Calculated properties

According to DFT (r2SCAN), OsSb2 in Pnnm has a Debye characteristic temperature from elastic data of 353.2 K. At the DFT (PBEsol) level, Sr2CdBiSb in Cmc2_1 shows a Debye characteristic temperature from elastic data of 177.7 K.